First-principles data

Formula, Space group, Case, Method, Remark, Log10 of the diffusivity in m²/s (100 °C), Log10 of the diffusivity in m²/s (400 °C), Log10 of the diffusivity in m²/s (800 °C), Activation energy of diffusion (Arrhenius slope at 400 °C) [eV], Log10 of the diffusion prefactor D0 in m²/s (400 °C)
IrO2, #136, "interstitial chlorine diffusion, at rest Cl takes a site of O and pushes that atom out, in the slowest direction, within the (001) plane", r2SCAN+rVV10 + harmonic transition-state theory on rescaled r2SCAN geometries and vibrations, "not checked against measurements; one saddle of the network is mostly a move of host atoms, with an assumed prefactor; an unconverged hop may be higher; a lower path may have been missed; most of the impurity would be trapped at vacancies, so a measured diffusivity would be lower; reaching this path from the most stable site may cost more", -19.7, -14.4, -12.0, 0.86, -8.0